{"compound": "amorphous SiO₂ with a surface OH concentration of 4.1 per nm²", "system": "reaction O-SiHCl2* + H2O → O-SiHCl(OH)* + HCl (co-reactant's ligand exchange; following O-H* + SiHCl3 → O-SiHCl2* + HCl; the grafted Si is bonded to one O of the surface), 1.45 nm² surface cell", "method": "RPBE//r²SCAN+rVV10", "remark": "r2SCAN+rVV10 missed its lab check on barriers; one patch of a glass that a learned potential made", "Ea, largest rise from a local minimum to a saddle point [eV]": 0.79, "transition state energy with respect to the isolated reactants [eV]": 0.64, "reverse reaction barrier, largest minimum-to-saddle-point rise [eV]": 0.92}
{"compound": "Ge(111) surface with each topmost Ge atom bonded to one H atom", "system": "etch step (*Ge)Si(OH)3 + HF(g) → *GeH + SiF(OH)3(g) (HF breaking the last Si-Ge back bond), 1.25 nm² surface cell", "method": "HSE06-D3(BJ)//r²SCAN+rVV10 with a ωB97M-V cluster correction", "remark": "r2SCAN+rVV10 missed its lab check on barriers", "energy barrier from the adsorbed reactants to the transition state [eV]": 1.74, "barrier height relative to the separated reactants [eV]": 1.26, "reverse barrier height measured from the adsorbed product state [eV]": 2.63}
{"compound": "α-Al₂O₃(0001) bearing 15.3 bridging OH per nm² (hydroxylated)", "system": "reaction O-H* + O-Mg(OH)* → (O)2Mg* + H2O (condensation; following O-H* + MgCp2 → O-Mg(C5H5)* + CpH and then O-Mg(C5H5)* + H2O → O-Mg(OH)* + CpH; the grafted Mg is bonded to one O and two OH of the surface), 1.37 nm² supercell", "method": "rev-vdW-DF2//r²SCAN+rVV10", "remark": "not checked against measurements", "energy barrier [eV]": 0.29, "Ea,rev (from adsorbed products) [eV]": 0.02, "overall barrier height including desorption, max(Ej − Ei) over all states i and later states j [eV]": 1.31}
{"compound": "Si(100)-(2×1), with one H on each dimer atom", "system": "etch step (*Si)2(*SiH)SiH + HCl(g) → (*Si)2SiHCl + *SiH2 (HCl breaking the Si-Si dimer bond; biaxially strained by +2%), 1.23 nm² cell", "method": "RPBE//r²SCAN+rVV10", "remark": "r2SCAN+rVV10 missed its lab check on barriers", "energy barrier from the adsorbed reactants to the transition state [eV]": 1.44}
{"compound": "β-phase Si₃N₄(0001) with 6.0 Si-H and 6.0 NH per square nanometre", "system": "etch step (*N)2(*NH)SiH + HF(g) + HF(g) → (*N)(*NH)SiHF + *NH + HF(g) (HF breaking the Si-N back bond (to *N), with a second HF as the proton's relay), 1.50 nm² surface cell", "method": "rev-vdW-DF2//r²SCAN+rVV10", "remark": "r2SCAN+rVV10 missed its lab check on barriers", "energy barrier from the adsorbed reactants to the transition state [eV]": 0.83, "barrier height relative to the separated reactants [eV]": -0.15, "reverse barrier height measured from the adsorbed product state [eV]": 0.12}